Compound, Space group, Case, Theory, Remark, Density of states within about 0.4 eV of the Fermi level [states/eV per atom]
Ru3GaGe2, P6/mmm, P6/mmm order with 30% unlike pairs, HSEsol, -, 0.691
YGe3, I4/mmm, using the YSi3 cell parameters, SCAN, doubtful, 0.383